Computed values

Zr<sub>2</sub>MnRu [Fm-3m, cubic] by DFT (r2SCAN) -> plasma energy ħω_p 5.56 eV, Fermi-surface rms average of v<sub>F</sub> 4.81 ×10⁵ m/s, bulk resistivity × electron mean free path 8.16 ×10⁻¹⁶ Ω m², degree of transport spin polarisation 0.0 %
TaRuRhGe [I-4m2, tetragonal] by DFT (r2SCAN) -> plasma energy ħω_p 2.66 eV, Fermi-surface rms average of v<sub>F</sub> 4.35 ×10⁵ m/s, bulk resistivity × electron mean free path 35.4 ×10⁻¹⁶ Ω m², plasma frequency along the direction where it is lowest 1.94 eV, largest principal value of ω<sub>p</sub> 3.69 eV, electrical resistivity times electron mean free path (ρ·λ) for transport along the best axis 19.5 ×10⁻¹⁶ Ω m²
BaAg<sub>2</sub>Zn [R3m, rhombohedral] by DFT (r2SCAN) -> plasma energy ħω_p 4.67 eV, Fermi-surface rms average of v<sub>F</sub> 6.73 ×10⁵ m/s, bulk resistivity × electron mean free path 16.6 ×10⁻¹⁶ Ω m², plasma frequency along the direction where it is lowest 2.83 eV, largest principal value of ω<sub>p</sub> 5.36 eV, electrical resistivity times electron mean free path (ρ·λ) for transport along the best axis 13.5 ×10⁻¹⁶ Ω m²
CeU<sub>4</sub>CN<sub>4</sub> [R-3m, rhombohedral] by DFT (r2SCAN) -> plasma energy ħω_p 2.44 eV, Fermi-surface rms average of v<sub>F</sub> 2.06 ×10⁵ m/s, bulk resistivity × electron mean free path 18.5 ×10⁻¹⁶ Ω m², plasma frequency along the direction where it is lowest 2.33 eV, largest principal value of ω<sub>p</sub> 2.49 eV, electrical resistivity times electron mean free path (ρ·λ) for transport along the best axis 17.1 ×10⁻¹⁶ Ω m²
Sc<sub>3</sub>IrGa<sub>5</sub> [P-62m, hexagonal] by DFT (r2SCAN) -> plasma energy ħω_p 3.23 eV, Fermi-surface rms average of v<sub>F</sub> 4.86 ×10⁵ m/s, bulk resistivity × electron mean free path 24.0 ×10⁻¹⁶ Ω m², plasma frequency along the direction where it is lowest 3.20 eV, largest principal value of ω<sub>p</sub> 3.28 eV, electrical resistivity times electron mean free path (ρ·λ) for transport along the best axis 23.7 ×10⁻¹⁶ Ω m²
MgRuCuGa [Pmmm, orthorhombic] by DFT (r2SCAN) -> plasma energy ħω_p 5.22 eV, Fermi-surface rms average of v<sub>F</sub> 6.59 ×10⁵ m/s, bulk resistivity × electron mean free path 12.8 ×10⁻¹⁶ Ω m², plasma frequency along the direction where it is lowest 4.60 eV, largest principal value of ω<sub>p</sub> 5.63 eV, electrical resistivity times electron mean free path (ρ·λ) for transport along the best axis 10.7 ×10⁻¹⁶ Ω m²
Fe3Ir2Pt [P4/mmm] by DFT (r2SCAN) -> plasma energy ħω_p 4.26 eV, Fermi-surface rms average of v<sub>F</sub> 4.29 ×10⁵ m/s, bulk resistivity × electron mean free path 12.5 ×10⁻¹⁶ Ω m², plasma frequency along the direction where it is lowest 3.61 eV, largest principal value of ω<sub>p</sub> 5.33 eV, electrical resistivity times electron mean free path (ρ·λ) for transport along the best axis 7.41 ×10⁻¹⁶ Ω m²
SrAg<sub>6</sub>Al<sub>4</sub> [P-6m2, hexagonal] by DFT (r2SCAN) -> plasma energy ħω_p 5.63 eV, Fermi-surface rms average of v<sub>F</sub> 8.14 ×10⁵ m/s, bulk resistivity × electron mean free path 13.5 ×10⁻¹⁶ Ω m², plasma frequency along the direction where it is lowest 5.14 eV, largest principal value of ω<sub>p</sub> 6.51 eV, electrical resistivity times electron mean free path (ρ·λ) for transport along the best axis 10.6 ×10⁻¹⁶ Ω m²
Zr2Rh12P7 [P-3] by DFT (r2SCAN) -> plasma energy ħω_p 2.05 eV, Fermi-surface rms average of v<sub>F</sub> 1.79 ×10⁵ m/s, bulk resistivity × electron mean free path 24.5 ×10⁻¹⁶ Ω m², plasma frequency along the direction where it is lowest 1.63 eV, largest principal value of ω<sub>p</sub> 2.69 eV, electrical resistivity times electron mean free path (ρ·λ) for transport along the best axis 14.3 ×10⁻¹⁶ Ω m²
ScRh3Zn2 [P-3m1] by DFT (r2SCAN) -> plasma energy ħω_p 4.42 eV, Fermi-surface rms average of v<sub>F</sub> 5.21 ×10⁵ m/s, bulk resistivity × electron mean free path 13.7 ×10⁻¹⁶ Ω m², plasma frequency along the direction where it is lowest 3.82 eV, largest principal value of ω<sub>p</sub> 4.69 eV, electrical resistivity times electron mean free path (ρ·λ) for transport along the best axis 12.3 ×10⁻¹⁶ Ω m²
Mg<sub>9</sub>InAl<sub>2</sub> [P4/mmm, tetragonal] by DFT (r2SCAN) -> plasma energy ħω_p 7.37 eV, Fermi-surface rms average of v<sub>F</sub> 10.8 ×10⁵ m/s, bulk resistivity × electron mean free path 10.1 ×10⁻¹⁶ Ω m², plasma frequency along the direction where it is lowest 6.96 eV, largest principal value of ω<sub>p</sub> 7.56 eV, electrical resistivity times electron mean free path (ρ·λ) for transport along the best axis 9.69 ×10⁻¹⁶ Ω m²
LaRhGe<sub>2</sub>Si [I4mm, tetragonal] by DFT (r2SCAN) -> plasma energy ħω_p 4.32 eV, Fermi-surface rms average of v<sub>F</sub> 6.42 ×10⁵ m/s, bulk resistivity × electron mean free path 17.7 ×10⁻¹⁶ Ω m², plasma frequency along the direction where it is lowest 4.25 eV, largest principal value of ω<sub>p</sub> 4.47 eV, electrical resistivity times electron mean free path (ρ·λ) for transport along the best axis 15.7 ×10⁻¹⁶ Ω m²
Rh4Zn3Al [P4/mmm] by DFT (r2SCAN) -> plasma energy ħω_p 6.17 eV, Fermi-surface rms average of v<sub>F</sub> 7.34 ×10⁵ m/s, bulk resistivity × electron mean free path 9.72 ×10⁻¹⁶ Ω m², plasma frequency along the direction where it is lowest 5.14 eV, largest principal value of ω<sub>p</sub> 6.63 eV, electrical resistivity times electron mean free path (ρ·λ) for transport along the best axis 8.43 ×10⁻¹⁶ Ω m²
ZrPd<sub>9</sub>Bi<sub>2</sub> [P4/mmm, tetragonal] by DFT (r2SCAN) -> plasma energy ħω_p 3.07 eV, Fermi-surface rms average of v<sub>F</sub> 3.05 ×10⁵ m/s, bulk resistivity × electron mean free path 17.7 ×10⁻¹⁶ Ω m², plasma frequency along the direction where it is lowest 2.41 eV, largest principal value of ω<sub>p</sub> 3.36 eV, electrical resistivity times electron mean free path (ρ·λ) for transport along the best axis 15.0 ×10⁻¹⁶ Ω m²
Mg<sub>8</sub>ZnGa<sub>2</sub> [Immm, orthorhombic] by DFT (r2SCAN) -> plasma energy ħω_p 5.17 eV, Fermi-surface rms average of v<sub>F</sub> 8.06 ×10⁵ m/s, bulk resistivity × electron mean free path 15.8 ×10⁻¹⁶ Ω m², plasma frequency along the direction where it is lowest 5.08 eV, largest principal value of ω<sub>p</sub> 5.25 eV, electrical resistivity times electron mean free path (ρ·λ) for transport along the best axis 15.2 ×10⁻¹⁶ Ω m²
PtAgZn<sub>2</sub> [Fm-3m, cubic] by DFT (r2SCAN) -> plasma energy ħω_p 8.59 eV, Fermi-surface rms average of v<sub>F</sub> 12.1 ×10⁵ m/s, bulk resistivity × electron mean free path 8.25 ×10⁻¹⁶ Ω m²